Simulation summary

Formula & Symmetry & lab value & Functional & Remark & ΔEf [eV atom⁻¹] \\
\hline
WHfSe₅ & I4mm, no. 107 & - & PBEsol & - & -0.15 \\
L21 SnNi₂Mg & - & - & PBEsol & doubtful: it includes the strain energy of another functional's geometry & -0.28 \\
NbTa₂N₃ & Ima2, no. 46 & - & r2SCAN+rVV10 & doubtful: it includes the strain energy of another functional's geometry & -1.44 \\
MnFeB₂ & Amm2, no. 38 & - & r2SCAN & doubtful: it includes the strain energy of another functional's geometry & -0.38 \\
HfZrO4 & P21/c & - & PBEsol & - & -3.49 \\
HgCdMgTe₃ & P3m1, no. 156 & - & PET-OMAD-S (machine-learned potential) & - & -0.44 \\
TlGeBrI2 & Cm & - & WC & doubtful: it includes the strain energy of another functional's geometry & -0.62 \\
CaSi₂ & Fm-3m, no. 225 & CaSi2 (C12, R-3m): formation enthalpy = -151 kJ/mol (298 K) & PET-MAD-S 1.6 (machine-learned potential) & - & 0.56 \\